DFT results

amorphous SiO2 with 4.1 OH per nm², reaction Ru(chd)(CO)3 → Ru(chd)(CO)2* + CO (Ru(chd)(CO)3 = tricarbonyl(1,3-cyclohexadiene)ruthenium) at a full inhibitor layer of (dimethylamino)trimethylsilane (bound by SiMe3(NMe2) + H* → SiC3H9* + C2H7N; 2.8 per nm²), less one molecule per cell,, 1.45 nm² cell
functional: ωB97M-V//r2SCAN+rVV10
remark: not checked against measurements; a product has no bond to the surface, and might desorb; one patch of a glass that a learned potential made; the slab has a lower form
reaction energy (from the separated reactants to the adsorbed products): 0.53 eV
reaction energy (from the separated reactants to the separated products): 0.76 eV

CH4(ads) → CH3(ads) + H(ads) on Mo(321) at a C precoverage of 5.4 nm⁻², supercell area of 1.11 nm²
functional: optB88-vdW//rev-vdW-DF2
remark: not checked against measurements; the surface itself rearranges; the layer rearranges into a lower form than its reference; the layer has a lower arrangement that the search missed
reaction energy (each species adsorbed separately): -1.13 eV

Ru(0001) with a terrace F density of 8.9 per nm², etch step *RuF4 + *F → RuF5(g) (the Ru is an adatom, and takes F from the terrace), 1.01 nm² supercell
functional: RPBE//r2SCAN+rVV10
remark: not checked against measurements; its electronic state is in doubt
reaction energy (to the adsorbed product in its lowest form found): -0.38 eV

the reaction BN* → B* + N* on Si-terminated MnP-type RhSi(011) (axes b < a < c)
functional: optB88-vdW//rev-vdW-DF2
remark: not checked against measurements
reaction energy (each species adsorbed separately): 2.13 eV